First-principles data

We ran r2SCAN on Ge₃C₂ (I-4m2, #119) (remark: doubtful: it includes the strain energy of another functional's geometry) and found that its formation energy per atom is 0.85 eV atom⁻¹.